Computed values

Compound & Symmetry & Functional & Density of states within about 0.2 eV of the Fermi energy [states/eV per atom] \\
\hline
HfTi3Si3Ge & Pm & PBE & 0.357 \\